{"compound": "S6Se2Zr", "space_group": "C2/m, #12", "method": "rVV10", "remark": "without LO-TO splitting", "maximum zone-center phonon frequency (no LO-TO splitting) [1/cm]": 321}
{"compound": "ordered Mg0.2Cd0.8Se", "space_group": "R3m, #160", "system": "-2.4% isotropic strain within the (0001) plane", "method": "r2SCAN meta-GGA", "remark": "without LO-TO splitting", "maximum zone-center phonon frequency (no LO-TO splitting) [1/cm]": 311}
{"compound": "Zn2Ni3Si", "space_group": "R-3m", "method": "DFT (PBEsol)", "remark": "without LO-TO splitting", "maximum zone-center phonon frequency (no LO-TO splitting) [1/cm]": 517}
{"compound": "Ag2Gd3Ni", "space_group": "P4/mmm, #123", "method": "MACE-MPA-0 (machine-learned potential)", "remark": "without LO-TO splitting", "maximum zone-center phonon frequency (no LO-TO splitting) [1/cm]": 112}
{"compound": "CdO6PtSn2", "space_group": "Cmmm, #65", "method": "DFT (PBEsol)", "remark": "without LO-TO splitting", "maximum zone-center phonon frequency (no LO-TO splitting) [1/cm]": 704}
{"compound": "Al5AsN4", "space_group": "I-4m2, #119", "method": "r2SCAN meta-GGA", "remark": "without LO-TO splitting", "maximum zone-center phonon frequency (no LO-TO splitting) [1/cm]": 759}
{"compound": "As4SnTl2Zn", "space_group": "I-42m, #121", "system": "at the lattice parameters of ZnIn2SnAs4", "method": "r2SCAN meta-GGA", "remark": "without LO-TO splitting", "maximum zone-center phonon frequency (no LO-TO splitting) [1/cm]": 230}
{"compound": "In3GaAs3Sb", "space_group": "Pmm2", "method": "DFT-LDA", "remark": "without LO-TO splitting", "maximum zone-center phonon frequency (no LO-TO splitting) [1/cm]": 246}
{"compound": "Cu2LuMg", "space_group": "Fm-3m, #225", "method": "DFT-LDA", "remark": "without LO-TO splitting", "maximum zone-center phonon frequency (no LO-TO splitting) [1/cm]": 251}
{"compound": "As3P", "space_group": "P-1, #2", "method": "PET-OMAD-S+D3(BJ) (machine-learned potential)", "remark": "without LO-TO splitting", "maximum zone-center phonon frequency (no LO-TO splitting) [1/cm]": 320}
{"compound": "La4O8Pd3", "space_group": "I4/mmm, #139", "method": "r2SCAN meta-GGA", "remark": "without LO-TO splitting", "maximum zone-center phonon frequency (no LO-TO splitting) [1/cm]": 591}
{"compound": "Ge2LaNi2", "space_group": "I4/mmm, #139", "method": "DFT (PBEsol)", "remark": "without LO-TO splitting", "maximum zone-center phonon frequency (no LO-TO splitting) [1/cm]": 244}
{"compound": "Co2NiTa", "space_group": "P4/mmm, #123", "system": "at the lattice parameters of TaRh2Ni", "method": "r2SCAN meta-GGA", "remark": "without LO-TO splitting", "maximum zone-center phonon frequency (no LO-TO splitting) [1/cm]": 197}
{"compound": "Al6GaSb7", "space_group": "I-4m2, #119", "method": "PET-OMat-S (machine-learned potential)", "remark": "without LO-TO splitting", "maximum zone-center phonon frequency (no LO-TO splitting) [1/cm]": 330}
{"compound": "Al3Mn4Si", "space_group": "P4/mmm, #123", "system": "+1.5% isotropic strain within the (001) plane", "method": "MACE-MPA-0 (machine-learned potential)", "remark": "without LO-TO splitting", "maximum zone-center phonon frequency (no LO-TO splitting) [1/cm]": 274}
{"compound": "AlGaSe5", "space_group": "I-4", "system": "at 1.5 GPa", "method": "r2SCAN+D3(BJ)-ATM", "remark": "without LO-TO splitting", "maximum zone-center phonon frequency (no LO-TO splitting) [1/cm]": 392}